Simulation summary

formula, symmetry, case, theory, remark, highest stable defect charge state [e], lower end of the stable charge-state range [e]
3R-MoS2, "R3m, rhombohedral", "Si_S, on the 3a site with 3 Mo neighbours at a mean 2.40 Å", r²SCAN+rVV10 with HSE06 band edges, a lower state may be missing; a further charge may be stable, 0.00, -2
4H-SiC, P63mc, "As on C's site, on the 2b site with 4 Si neighbours at a mean 1.88 Å", HSE, a further charge may be stable; this method missed its lab check, 1, 0.00